Calculated properties

ScTi2Se6 (space group P-31m), element: Mg by r²SCAN+rVV10 => theoretical band gap after filling with magnesium 0.00 eV